Simulation summary

hybrid DFT (HSE06) gives a Nb_Zr-Fᵢ pair in monoclinic zirconium dioxide (charge +1, spin 1/2, about C1 symmetry, nucleus: Zr with 7 O at 2.07 to 2.26 Å, 2.2 Å from the atom with the most spin) (remark: a lower, rearranged state exists; the isotropic part lacks core polarization) an axial ⁹¹Zr hyperfine coupling b (A∥ = a + 2b) of 0.57 MHz.